r²SCAN+rVV10 run on cheremnykhite (V2Zn3Pb3TeO14), substitutional Bi impurity at the Pb site, 1 in every 6 substituted finished: net spin moment of the cell = 1 μB, largest spin moment on one atom = 0.357 μB
LDA run on Sn3VS6Se2 (No. 8), neutral Sn monovacancy (next to 4 S and 2 Se), 24-atom simulation cell finished: net spin moment of the cell = 0.000 μB, largest spin moment on one atom = 0.001 μB
PBEsol run on ZnTiNb2O8 (P2), neutral Ti interstitial, 24-atom cell (remark: doubtful: the moment doesn't fit the electron count, so bands are partly filled on this k-mesh) finished: net spin moment of the cell = 1.317 μB, largest spin moment on one atom = 0.289 μB
r²SCAN+D4 run on CdCs3Cl5 (No. 140), neutral Cs monovacancy (8-fold site), 36-atom simulation cell finished: net spin moment of the cell = 1 μB, largest spin moment on one atom = 0.301 μB
r²SCAN+D3(BJ) run on SnZr2Hf2Se10 (No. 164), neutral Zr monovacancy, 45-atom simulation cell (remark: doubtful: the moment doesn't fit the electron count, so bands are partly filled on this k-mesh) finished: net spin moment of the cell = 2.238 μB, largest spin moment on one atom = 0.250 μB
r²SCAN run on orthorhombic ZnSiN2, substitutional Ta impurity at the Zn site, 1 in every 8 substituted (remark: doubtful) finished: net spin moment of the cell = 3 μB, largest spin moment on one atom = 1.102 μB
r²SCAN run on t-HfO2, substitutional W impurity at the Hf site, 12.5% W doping finished: net spin moment of the cell = 2 μB, largest spin moment on one atom = 1.100 μB
AM05 run on layered hexagonal MoMgN2, substitutional Cr impurity at the Mg site, 1 in every 8 substituted finished: net spin moment of the cell = 4 μB, largest spin moment on one atom = 2.736 μB
HSE06+D3(BJ) run on VZrHf2Se8 (No. 10), substitutional Nb impurity at the Hf site (site 1 of 2), 1 in every 4 substituted finished: net spin moment of the cell = 3.005 μB, largest spin moment on one atom = 1.785 μB
r²SCAN+rVV10 run on RuAgKCl6 (No. 149), neutral K interstitial, 27-atom simulation cell finished: net spin moment of the cell = 5 μB, largest spin moment on one atom = 1.142 μB
HSE06 run on Cs3H2F (No. 164), neutral Li interstitial, 24-atom simulation cell (remark: doubtful) finished: net spin moment of the cell = 0.000 μB, largest spin moment on one atom = 0.000 μB
PBEsol run on MnKF4 (No. 14), neutral O interstitial, 24-atom simulation cell finished: net spin moment of the cell = 16 μB, largest spin moment on one atom = 3.317 μB
r²SCAN+rVV10 run on SrB2MnO6 (No. 148), neutral B-on-Mn antisite defect, 40-atom simulation cell finished: net spin moment of the cell = 8 μB, largest spin moment on one atom = 2.608 μB
PBEsol run on gunningite (H2ZnSO5), neutral Zn monovacancy, 36-atom simulation cell finished: net spin moment of the cell = 2 μB, largest spin moment on one atom = 0.182 μB
PBEsol run on Ga3P2As (No. 186), neutral P monovacancy (site 1 of 2), 36-atom simulation cell (remark: doubtful) finished: net spin moment of the cell = 0.250 μB, largest spin moment on one atom = 0.022 μB
PBEsol+D3(BJ) run on CaSb2O4 (No. 12), neutral H interstitial, 28-atom simulation cell (remark: doubtful) finished: net spin moment of the cell = 0.000 μB, largest spin moment on one atom = 0.000 μB